Simulation summary

crystal	case	theory	remark	result
SiMe2(NMe2)2 adsorbed on hydroxylated bixbyite In2O3(111), with 3.4 bridging OH per nm²	non-dissociative adsorption, θ = 0.56 nm⁻²	r2SCAN+rVV10	-	shortest hydrogen bond (O-H···N, from the surface's H to the acceptor) 1.75 Å; largest change in Si-N bond length on adsorption 0.042 Å; largest change in C-N bond length on adsorption 0.025 Å; largest change in Si-C bond length on adsorption -0.018 Å
Ti(NMe2)4 adsorbed on GaN(0001), with OH on three in four of the top Ga atoms and H2O on the rest	coverage 0.95 per nm², intact	r2SCAN+rVV10	the slab has an unscreened polarization field; the surface is metastable, as it has a lower form; at best metastable, as a reacted form is lower in r2SCAN+rVV10	shortest hydrogen bond (O-H···N, from the surface's H to the acceptor) 2.23 Å; largest change in Ti-N bond length on adsorption 0.043 Å; largest change in C-N bond length on adsorption 0.011 Å
HBr adsorbed on AlN(0001), with OH on three in four of the top Al atoms and H2O on the rest	coverage 1.00 per nm², intact	r2SCAN+rVV10	the slab has an unscreened polarization field; the surface is metastable, as it has a lower form; at best metastable, as a reacted form is lower in r2SCAN+rVV10	shortest hydrogen bond (Br-H···O, from the adsorbate's H to the acceptor) 1.98 Å; largest change in Br-H bond length on adsorption 0.018 Å
XeF2 adsorbed on Si(100)-(2×1), with one NH2 and one H on each dimer, and every NH2 on the same side of the row	coverage 0.85 per nm², intact	r2SCAN+rVV10	at best metastable, as a reacted form is lower in r2SCAN+rVV10	shortest hydrogen bond (N-H···F, from the surface's H to the acceptor) 2.15 Å; largest change in Xe-F bond length on adsorption 0.013 Å